Formula; Symmetry; Case; Theory; Result
Hf₂TiSnS₈; P3m1, no. 156; neutral tin-on-hafnium antisite (Sn_Hf) (site 2 of 2), supercell of 36 atoms; r2SCAN+D3(BJ); "average nearest-neighbor outward relaxation at the defect site 0.025 angstrom; greatest distance moved by any host atom 0.027 angstrom"
CuPtSb (110) surface; F4̄3m, no. 216; t_film = 10.7 Å; DFT-HSE06; E_vac − EF 4.8 eV
CaAgRhH₆; F4̄3m, no. 216; rhodium-site manganese (Mn_Rh), 1-in-4 replacement; DFT-HSE06; energy of substitution 3.1 eV
Ba₃NiSb₂O₉; P3̄m1, no. 164; -; DFT-r2SCAN; maximum spin magnetic moment on a single atom 1.710 μ_B